At the r²SCAN level, Mg substituting for Sc at the Σ5 (310)[001] symmetric tilt grain boundary in L12 Al3Sc (substituting for Sc 3.7 Å from the boundary plane, one solute atom per 1.06 nm²) (remark: not checked against measurements) shows an energy of the segregated solute minus that of the solute on a substitutional site in bulk Al3Sc of -0.23 eV.

At the r²SCAN level, substitutional P on Al sites at the Al3Sc(111)/TiN(111) interface (Ti-terminated TiN) (substituting for Al 3.6 Å from the interface plane, one solute atom per 0.87 nm², matched at 1:4 surface cells, rotated by 0°, TiN strained by -3.4% and -3.4%) (remark: not checked against measurements; an idealized interface, with no sites tried inside the TiN) shows an energy of the segregated solute minus that of the solute on a substitutional site in bulk Al3Sc of -0.23 eV.

At the rev-vdW-DF2 level, W substituting for Sc at the coincidence interface of Al3Sc(111) with two sheets of graphene (one solute atom per 0.87 nm², matched at 3:16 surface cells, rotated by 30°, graphene strained by 1.8% and 1.8%) (remark: not checked against measurements; an idealized interface, with no sites tried inside the graphene) shows a solute segregation energy to the energetically preferred site from a substitutional site in bulk Al3Sc (negative if bound) of -1.06 eV.